With PBE, we obtain for ZrCo2B2 [I4/mmm] a ΔEf of -0.67 eV/atom.